Simulation summary

- clean RuAl(110), Sn atom (in Cl2Sn; bonded to 2 Cl, and to Ru of the surface) of reacted SnCl4 (split into Cl2Sn (on Ru) and 2 × Cl (on Al and Ru)), coverage 1.00 per nm²: r2SCAN+rVV10 (remark: other products may be lower) shortest Sn-Cl bond distance 2.36 Å, longest Sn-Cl bond distance 2.52 Å, r(Sn_ads–Ru_surf) 2.50 Å, height h above the top non-H atom of the adsorbate-free slab 2.4 Å
- α-cristobalite SiO2(101) with 4.9 single silanols per nm², Sn atom (bonded to 4 Cl, and to O of the surface) of intact adsorbed SnCl4, coverage 0.61 per nm²: r2SCAN+rVV10 shortest Sn-Cl bond distance 2.31 Å, longest Sn-Cl bond distance 2.34 Å, r(Sn_ads–O_surf) 2.36 Å, height h above the top non-H atom of the adsorbate-free slab 2.3 Å
- clean (010)-oriented NiSi surface (Pnma convention, b shorter than a and c), Sn atom (in Cl2Sn; bonded to 2 Cl, and to Si of the surface) of reacted SnCl4 (split into Cl2Sn (on Ni and Si) and 2 × Cl (on Si)), coverage 0.89 per nm²: r2SCAN+rVV10 (remark: the thin slab distorts; the surface is metastable, as it has a lower form; other products may be lower) shortest Sn-Cl bond distance 2.60 Å, longest Sn-Cl bond distance 2.68 Å, r(Sn_ads–Si_surf) 2.68 Å, height h above the top non-H atom of the adsorbate-free slab 2.7 Å